Computed values

Within LDA, NiGaO3 in R-3 is found to have a density of states within about 0.2 eV of the Fermi level of 0.434 states/eV per atom, a spin polarisation near the Fermi level of 99.57 % and a largest spin moment on one atom of 0.729 μB.
ZnCuTe₂ (112̄0) in P3m1, No. 156 (film thickness 6.2 Å) was studied in PBEsol+D3(BJ), where its density of states within about 0.2 eV of the Fermi level equals 0.762 states/eV per atom.